[HSE06 ΔSCF on r2SCAN geometries] a-InGaZnO₄ cooled at a rate of 270 × 10¹² K/s, O atom (neighbours Zn at 1.89 Å (which has 4 O), Zn at 1.90 Å (4 O), Zn at 1.99 Å (4 O), Zn at 2.10 Å (5 O)), defect-free, melt-quenched sample 6 (remark: not checked against measurements; a learned potential made the glass): O 1s core-level binding energy shift relative to the O average in the defect-free film = -0.20 eV